{"compound": "ZrCl4", "space_group": "#13", "method": "PBE+D3(BJ)", "mean distance from Zr to its 6 nearest neighbours [Å]": 2.501}
{"compound": "HfZrGe2O8", "space_group": "Cm", "method": "DFT (PBEsol)", "mean distance from Zr to its 6 nearest neighbours [Å]": 2.097, "mean distance from Hf to its 6 nearest neighbours [Å]": 2.083}
{"compound": "ZrMoSeTe3", "space_group": "#6", "method": "rev-vdW-DF2", "mean distance from Zr to its 6 nearest neighbours [Å]": 2.834}
{"compound": "Hf2Zr2CN3", "space_group": "Cmmm", "method": "DFT (PBE)", "mean distance from Zr to its 6 nearest neighbours [Å]": 2.298}
{"compound": "Ti2ZrRuO8", "space_group": "#71", "method": "DFT (PBE)", "mean distance from Zr to its 6 nearest neighbours [Å]": 2.093}
{"compound": "HfZr2In3C6", "space_group": "#6", "method": "DFT (PBEsol)", "mean distance from Zr to its 6 nearest neighbours [Å]": 2.322, "mean distance from Hf to its 6 nearest neighbours [Å]": 2.316}
{"compound": "ordered Hf0.5Zr0.5Br4", "space_group": "#3", "method": "r²SCAN+D3(BJ)", "mean distance from Zr to its 6 nearest neighbours [Å]": 2.653, "mean distance from Hf to its 6 nearest neighbours [Å]": 2.624}
{"compound": "Zr2TaC3", "space_group": "#71", "method": "DFT (PBEsol)", "mean distance from Zr to its 6 nearest neighbours [Å]": 2.310}
{"compound": "ZrTiMoN3", "space_group": "#6", "method": "r2SCAN meta-GGA", "mean distance from Zr to its 6 nearest neighbours [Å]": 2.228}
{"compound": "monoclinic Li2ZrO3", "space_group": "C2/c", "method": "DFT (PBE)", "mean distance from Zr to its 6 nearest neighbours [Å]": 2.110}
{"compound": "WZrMo2Se8", "space_group": "#25", "method": "rev-vdW-DF2", "mean distance from Zr to its 6 nearest neighbours [Å]": 2.656}